1. reaction MoH2Cp2* → MoHCp2* + H* on Si-terminated tetragonal MoSi2(112) precovered with 15.7 Si per nm², 1.65 nm² cell: harmonic transition-state theory on rev-vdW-DF2 (remark: this method missed its lab check on clean surfaces' barriers; the surface itself rearranges; the layer rearranges into a lower form than its reference; an adsorbed state may be short-lived; the barrier may be far too high, as the path may not begin at the reactant's lowest pose; the search may have missed a lower arrangement of the layer; the layer is metastable; may be too fast, as any rise to the separated fragments isn't counted) base-10 logarithm of the forward reaction rate constant in s⁻¹ at 200 °C -0.9, base-10 logarithm of the forward reaction rate constant in s⁻¹ at 300 °C 1.5, base-10 logarithm of the forward reaction rate constant in s⁻¹ at 400 °C 3.2
2. reaction MoCp(CO)* → Mo(CO)* + (Cp)* on Mo(321): harmonic transition-state theory on r2SCAN+rVV10//rev-vdW-DF2 (remark: the same calculation in rev-vdW-DF2 missed its lab check on barriers; the barrier may be far too high, as the path may not begin at the reactant's lowest pose; DFT didn't follow the whole path) base-10 logarithm of the forward reaction rate constant in s⁻¹ at 200 °C 5.3, base-10 logarithm of the forward reaction rate constant in s⁻¹ at 300 °C 6.6, base-10 logarithm of the forward reaction rate constant in s⁻¹ at 400 °C 7.6, log10 of the reverse rate constant in s⁻¹ at 300 °C, per site at unit coverages 6.6
3. CoCl$_{2}$(ads) → CoCl(ads) + Cl(ads) on CoAl(110) with mixed Al/Co termination: harmonic transition-state theory on RPBE//rev-vdW-DF2 (remark: it probably has a faster way to split; no saddle was found on the path) base-10 logarithm of the forward reaction rate constant in s⁻¹ at 200 °C 13.0, base-10 logarithm of the forward reaction rate constant in s⁻¹ at 300 °C 13.1, base-10 logarithm of the forward reaction rate constant in s⁻¹ at 400 °C 13.1, log10 of the reactive uptake coefficient per gas-surface collision at T = 300 °C 0.0
4. surface reaction CH$_{3}$C(CH$_{2}$)CH$_{3}$(a) → CH$_{3}$C(CH$_{2}$)CH$_{2}$(a) + H(a) on the N termination of ε-TaN(10-11): harmonic transition-state theory on RPBE//rev-vdW-DF2 base-10 logarithm of the forward reaction rate constant in s⁻¹ at 200 °C 8.0, base-10 logarithm of the forward reaction rate constant in s⁻¹ at 300 °C 8.9, base-10 logarithm of the forward reaction rate constant in s⁻¹ at 400 °C 9.5, log10 of the reverse rate constant in s⁻¹ at 300 °C, per site at unit coverages 3.9, log10 of the reactive uptake coefficient per gas-surface collision at T = 300 °C -4.6
5. the reaction BF* + H* → HF* + B* on Ir(111): harmonic transition-state theory on r2SCAN+rVV10//rev-vdW-DF2 (remark: the same calculation in rev-vdW-DF2 missed its lab check on barriers; the saddle is only one stage's, and another may be higher; DFT didn't follow the whole path) base-10 logarithm of the per-site forward rate constant in s⁻¹ at 200 °C and unit coverages -12.2, base-10 logarithm of the per-site forward rate constant in s⁻¹ at 300 °C and unit coverages -7.8, base-10 logarithm of the per-site forward rate constant in s⁻¹ at 400 °C and unit coverages -4.7, log10 of the reverse rate constant in s⁻¹ at 300 °C, per site at unit coverages 11.2
6. BBB(ads) → B2(ads) + B(ads) on CoSi(100) with mixed Co/Si termination: harmonic transition-state theory on optB88-vdW//rev-vdW-DF2 (remark: the same calculation in rev-vdW-DF2 missed its lab check on barriers; the surface itself rearranges; an adsorbed atom has sunk below the surface; the saddle has no imaginary mode on a rigid slab) base-10 logarithm of the forward reaction rate constant in s⁻¹ at 200 °C 3.9, base-10 logarithm of the forward reaction rate constant in s⁻¹ at 300 °C 5.5, base-10 logarithm of the forward reaction rate constant in s⁻¹ at 400 °C 6.7
7. elementary step CH$_{2}$CH* + * → CH$_{2}$* + CH* on Ru(0001): harmonic transition-state theory on rev-vdW-DF2 (remark: this method missed its lab check on barriers) base-10 logarithm of the forward reaction rate constant in s⁻¹ at 200 °C 3.7, base-10 logarithm of the forward reaction rate constant in s⁻¹ at 300 °C 5.4, base-10 logarithm of the forward reaction rate constant in s⁻¹ at 400 °C 6.7, log10 of the reverse rate constant in s⁻¹ at 300 °C, per site at unit coverages 1.2
8. loss of one H atom from adsorbed CH$_{3}$C to the Ni(111) surface, leaving CH$_{2}$C* and H*: harmonic transition-state theory on rev-vdW-DF2 (remark: this method missed its lab check on barriers) base-10 logarithm of the forward reaction rate constant in s⁻¹ at 200 °C 4.1, base-10 logarithm of the forward reaction rate constant in s⁻¹ at 300 °C 5.6, base-10 logarithm of the forward reaction rate constant in s⁻¹ at 400 °C 6.6, log10 of the reverse rate constant in s⁻¹ at 300 °C, per site at unit coverages 7.3
9. the reaction Mo(NH)F4* → MoF4* + NH* on Mo/N-terminated β-Mo2N(001): harmonic transition-state theory on RPBE//rev-vdW-DF2 base-10 logarithm of the forward reaction rate constant in s⁻¹ at 200 °C -4.1, base-10 logarithm of the forward reaction rate constant in s⁻¹ at 300 °C -1.0, base-10 logarithm of the forward reaction rate constant in s⁻¹ at 400 °C 1.1, log10 of the reverse rate constant in s⁻¹ at 300 °C, per site at unit coverages -0.2
10. splitting of the cyclic adsorbate CH$_{2}$CH$_{2}$CHCHCH into adsorbed CpH and one hydrogen adatom on the silicon-terminated (10-12) facet of TaSi$_{2}$: harmonic transition-state theory on optB88-vdW//rev-vdW-DF2 (remark: the same calculation in rev-vdW-DF2 missed its lab check on barriers) base-10 logarithm of the forward reaction rate constant in s⁻¹ at 200 °C 4.3, base-10 logarithm of the forward reaction rate constant in s⁻¹ at 300 °C 6.0, base-10 logarithm of the forward reaction rate constant in s⁻¹ at 400 °C 7.1, log10 of the reverse rate constant in s⁻¹ at 300 °C, per site at unit coverages 7.2
11. the reaction CH2N* → CH2* + N* on Si-terminated IrSi(011) (axes b < a < c): harmonic transition-state theory on optB88-vdW//rev-vdW-DF2 (remark: the same calculation in rev-vdW-DF2 missed its lab check on barriers) base-10 logarithm of the forward reaction rate constant in s⁻¹ at 200 °C -8.9, base-10 logarithm of the forward reaction rate constant in s⁻¹ at 300 °C -5.4, base-10 logarithm of the forward reaction rate constant in s⁻¹ at 400 °C -2.8, log10 of the reverse rate constant in s⁻¹ at 300 °C, per site at unit coverages 3.6
12. acac-release step SiH$_{3}$OC(CH$_{3}$)(CHC(CH$_{3}$)(O))* ⟶ acac* + SiH$_{3}$* at the Rh(111) surface, acac: acetylacetonate: harmonic transition-state theory on RPBE//rev-vdW-DF2 (remark: a lower, chelated state may have been missed; the barrier may be far too high, as the path may not begin at the reactant's lowest pose; it probably has a faster way to split; no saddle was found on the path; a reactant or product has no intact minimum; further bonds break past the saddle; the reactant is unbound in this method, so this means little) base-10 logarithm of the forward reaction rate constant in s⁻¹ at 200 °C 13.0, base-10 logarithm of the forward reaction rate constant in s⁻¹ at 300 °C 13.1, base-10 logarithm of the forward reaction rate constant in s⁻¹ at 400 °C 13.1
13. Cu–H bond cleavage in adsorbed CuH on Cu(111), leaving Cu* and H*: harmonic transition-state theory on rev-vdW-DF2 (remark: this method missed its lab check on barriers) base-10 logarithm of the forward reaction rate constant in s⁻¹ at 200 °C 12.0, base-10 logarithm of the forward reaction rate constant in s⁻¹ at 300 °C 12.0, base-10 logarithm of the forward reaction rate constant in s⁻¹ at 400 °C 12.1, log10 of the reverse rate constant in s⁻¹ at 300 °C, per site at unit coverages 10.4
14. reaction RuI* → Ru* + I* on Ru/Si-terminated CsCl-type RuSi(110): harmonic transition-state theory on optB88-vdW//rev-vdW-DF2 (remark: the same calculation in rev-vdW-DF2 missed its lab check on barriers) base-10 logarithm of the forward reaction rate constant in s⁻¹ at 200 °C 6.9, base-10 logarithm of the forward reaction rate constant in s⁻¹ at 300 °C 7.9, base-10 logarithm of the forward reaction rate constant in s⁻¹ at 400 °C 8.5, log10 of the reverse rate constant in s⁻¹ at 300 °C, per site at unit coverages 11.1
15. the reaction acac* → CH3C(O)CHC(CH2)O* + H* on Si-terminated NiSi2(111), acac: acetylacetonate: harmonic transition-state theory on r2SCAN+rVV10//rev-vdW-DF2 (remark: the same calculation in rev-vdW-DF2 missed its lab check on barriers) base-10 logarithm of the forward reaction rate constant in s⁻¹ at 200 °C 7.1, base-10 logarithm of the forward reaction rate constant in s⁻¹ at 300 °C 8.0, base-10 logarithm of the forward reaction rate constant in s⁻¹ at 400 °C 8.5, log10 of the reverse rate constant in s⁻¹ at 300 °C, per site at unit coverages 7.5
16. IrF* + H* → Ir* + HF* over the Al/Ir-terminated IrAl (110) surface: harmonic transition-state theory on RPBE//rev-vdW-DF2 (remark: the saddle is only one stage's, and another may be higher; DFT didn't follow the whole path) base-10 logarithm of the per-site forward rate constant in s⁻¹ at 200 °C and unit coverages -2.5, base-10 logarithm of the per-site forward rate constant in s⁻¹ at 300 °C and unit coverages 0.1, base-10 logarithm of the per-site forward rate constant in s⁻¹ at 400 °C and unit coverages 1.9, log10 of the reverse rate constant in s⁻¹ at 300 °C, per site at unit coverages 10.8